Computed values

Q: What does G0W0@ωB97X-D3(BJ)//ωB97X-D3(BJ) give for gaseous CF3CHFCHF2 (name: 1,1,1,2,3,3-hexafluoropropane) (remark: not checked against measurements)?
A: The BE of occupied level 16 (levels counted from the highest, degeneracies grouped) is 38.5 eV, the BE of occupied level 17 (levels counted from the highest, degeneracies grouped) is 39.1 eV and the BE of occupied level 18 (levels counted from the highest, degeneracies grouped) is 39.9 eV.